First-principles data

RhCl₄(H₂O)₂⁻ (aq) (oct., spin mult. 1) was studied in B3LYP-D4/C-PCM with no outer waters, where its maximum harmonic vibrational wavenumber equals 3783 cm^-1.
aqueous [WO3(C3H4O3)]²⁻ (distorted trigonal bipyramidal, singlet, ligand bound by 1 alcohol O and 1 carboxyl O; ligand, in any protonation state: L-lactate) was studied in B3LYP-D4/C-PCM with no outer waters, where its maximum harmonic vibrational wavenumber equals 3131 cm^-1.
Within B3LYP-D4/C-PCM with no outer waters, aqueous [Hg(C3H4N2)2(H2O)2]²⁺ (roughly seesaw, singlet, ligand bound by 2 ring N, protonated at ring N ×2; ligand, in any protonation state: imidazole) is found to have a maximum harmonic vibrational wavenumber of 3848 cm^-1.
Within B3LYP-D4/C-PCM with no outer waters, aqueous [Ga(C8H4O4)(H2O)4]⁺ (octahedral, singlet, ligand bound by 2 carboxyl O; ligand, in any protonation state: phthalate) is found to have a maximum harmonic vibrational wavenumber of 3799 cm^-1.
Within B3LYP-D4/C-PCM with no outer waters, aqueous [TeOF(OH)2]⁻ (seesaw, singlet) is found to have a maximum harmonic vibrational wavenumber of 3747 cm^-1.
Within B3LYP-D4/C-PCM with no outer waters, [Hf(C₆H₅O)(OH)(H₂O)₆]²⁺ in aqueous solution (dodecahedral, singlet, ligand bound by 1 phenolic O; ligand, in any protonation state: phenolate) is found to have a maximum harmonic vibrational wavenumber of 3826 cm^-1.
[La(C₂H₃O₂)(OH)(H₂O)₇]+ in aqueous media (capped square antiprismatic, singlet, ligand bound by 1 carboxyl O; ligand, in any protonation state: acetate) was studied in B3LYP-D4/C-PCM with no outer waters, where its maximum harmonic vibrational wavenumber equals 3839 cm^-1.
Within B3LYP-D4/C-PCM with no outer waters, [Ti(C₃H₂O₄)(H₂O)₄]+ in aqueous media (octahedral, doublet, ligand bound by 2 carboxyl O; ligand, in any protonation state: malonate) is found to have a maximum harmonic vibrational wavenumber of 3820 cm^-1.